First-principles data

V3Ru7 in Immm by r2SCAN -> C_abs/V of a small sphere in water (400–700 nm) 5.9 μm²/μm³, C_abs/V of a small sphere in water (700–1350 nm) 2.1 μm²/μm³
Mo6PCl17 in Imm2 by r2SCAN+U+rVV10 -> Mo–Cl nearest-neighbor distance 2.30 angstrom, Mo–P nearest-neighbor distance 2.63 angstrom
La2GeS in I41/amd by r2SCAN+rVV10 -> (ρλ)_max (worst transport axis) 99.6 ×10⁻¹⁶ Ω m²
Cu3Mo2O8(OH)2 in P-1 by r2SCAN -> conduction-band effective mass 6.90 m_e